First-principles data

* TiTa8 (I4/mmm), (100) surface, 19.6 Å film: HSE06 hybrid DFT (remark: doubtful: it includes the strain energy of another functional's geometry) surface formation energy 2.6 J/m^2
* BiLa2O2 (I4/mmm), oxygen-site hydrogen, 1 out of 10: r2SCAN meta-GGA DOS within ~0.4 eV of EF 0.172 states/eV per atom
* AgKSe (P4/nmm), silver-site lead, 1 out of 8: HSE06 hybrid DFT theoretical widest DOS gap near the Fermi level EF 1.351 eV, theoretical energy of the lowest unoccupied state relative to the highest occupied state 0.000 eV
* Al3Ga5N7P (P3m1): r2SCAN meta-GGA unit-cell parameter a 3.232 Å, lattice constant c 21.28 Å
* AgGaHg2S2Se2 (Fmm2): r2SCAN meta-GGA theoretical VBM–CBM gap 0.3 eV
* Nb2Pd5Ru (Pbam), neutral palladium antisite on the ruthenium site, pure-element reservoirs, 32-atom supercell: r2SCAN meta-GGA formation energy E_f 0.5 eV
* MnPtCuAl (F-43m), (110) surface, 10.6 Å film: SevenNet-0 (machine-learned potential) surface formation energy 1.2 J/m^2
* Ta2Pt3S2Se8 (C2/m): rVV10 bulk modulus B 46 GPa
* Ta3W, film with its surfaces parallel to the (110) planes, ≈9 Å thick, W → Mo substitution at the outermost W sites: r2SCAN meta-GGA DOS within ~0.2 eV of EF 0.959 states/eV per atom
* chalcopyrite BCuSe2: MACE-MPA-0 (machine-learned potential) E_form -0.1 eV atom⁻¹
* B4HfNb2 (Immm), (100) surface, film thickness 7.9 Å: r2SCAN meta-GGA nearest-neighbor distance averaged over all atoms 2.046 Å, height difference between the highest and lowest nuclei in the film 6.447 Å, shortest interatomic distance 1.748 Å
* Br6IrNaRb2 (P-3m1), (11-20) surface, film thickness 11.0 Å: HSE06 hybrid DFT theoretical minimum direct energy gap 2.991 eV
* Fe5Co (P2/m): HSE06 hybrid DFT theoretical VBM–CBM gap 0.0 eV
* Ga2AsSb (Pmn21), (100) surface, 6.2 Å film: DFT (PBEsol) conduction band minimum below the vacuum level 4.8 eV
* GeO2 (germanium dioxide) (Cc), (010) surface, film thickness 4.5 Å: HSE06 hybrid DFT theoretical minimum direct energy gap 5.552 eV [expt.: bulk GeO2 (rutile, P42/mnm): band gap 4.68 eV]
* RuTi4 (R-3m): vdW-DF-cx (remark: doubtful: it includes the strain energy of another functional's geometry) E_form -0.3 eV atom⁻¹
* Ti2CrCo (Fm-3m), (110) surface, 8.4 Å film: MACE-MPA-0 (machine-learned potential) surface formation energy 2.1 J/m^2
* Ge4HfPd6 (P-6m2): r2SCAN meta-GGA DOS within ~0.4 eV of EF 0.333 states/eV per atom
* Al2MnV (F-43m), (110) surface, film thickness 12.4 Å: HSE06 hybrid DFT (remark: doubtful: it includes the strain energy of another functional's geometry) surface formation energy -1.6 J/m^2
* Cd2S2TeZn (Cm): PET-OMat-S (machine-learned potential) mean atomic volume 27 Å³/atom
* RbTaSBr4 (C2), neutral Br vacancy (2-fold site), 28-atom cell: r2SCAN0 theoretical widest DOS gap near the Fermi level EF 1.828 eV, theoretical energy of the lowest unoccupied state relative to the highest occupied state 1.787 eV, total spin moment per cell 1 Bohr magnetons, maximum atom-resolved spin moment 0.466 Bohr magnetons
* Ba5Ta4O15 (P-3m1), Ru substituting for Ta (3-fold site), 1 in 4: r2SCAN meta-GGA (remark: doubtful) maximum atom-resolved spin moment 1.527 Bohr magnetons
* Cs2Li3I5 (C2/m), (010) surface, 9.3 Å film: DFT (PBEsol) ionisation energy 5.7 eV
* HfZrAsP (P-6m2), Se substituting for P, 1 in 8: r2SCAN+SOC (remark: doubtful: it includes the strain energy of another functional's geometry) substitutional energy 0.8 eV
* NbTa10, film with its surfaces parallel to the (001) planes, approx. thickness: 7 Å, orientation: {510} (parent cubic basis): r2SCAN meta-GGA vacuum work function 3.8 eV
* Ru2Ti3 (P4/mmm), (101) surface, film thickness 11.9 Å: HSEsol DOS within ~0.2 eV of EF 0.410 states/eV per atom
* CoNiPtSi3 (R3m), (11-20) surface, film thickness 3.7 Å: r2SCAN meta-GGA theoretical VBM–CBM gap 0.0 eV
* BiSbSrZn (I4/mmm): AM05 theoretical VBM–CBM gap 0.0 eV
* CaMg2Au2 (I4/mmm), Hf substituting for Ca, 1 in 5: HSE06 hybrid DFT DOS within ~0.4 eV of EF 0.398 states/eV per atom
* MoRuV2 (P4/mmm), ruthenium-site nickel, 1 out of 8: r2SCAN meta-GGA DOS within ~0.4 eV of EF 0.670 states/eV per atom
* Al2Au8Y (C2/m), yttrium-site zirconium, 1 out of 4: N12 (remark: doubtful: it includes the strain energy of another functional's geometry) substitutional energy 1.1 eV
* orthorhombic BeSiN2 (Pna21), (100) surface, 12.4 Å film: BEEF-vdW theoretical VBM–CBM gap 2.5 eV